Ca2F2Se [P-3m1], at the lattice parameters of Ca2SF2 by SevenNet-l3i5 (machine-learned potential) → elastic modulus C44 42.74 GPa, Hill-averaged Poisson ratio 0.303, longitudinal sound speed in the polycrystalline material 5.764 km/s, vt (polycrystal) 3.065 km/s, Debye temperature from elastic wave velocities 391.4 K
SrCaCo8Sn4 [I422] by SevenNet-0 (machine-learned potential) → elastic modulus C44 14.98 GPa, Hill-averaged Poisson ratio 0.387, longitudinal sound speed in the polycrystalline material 3.799 km/s, vt (polycrystal) 1.633 km/s, Debye temperature from elastic wave velocities 213.7 K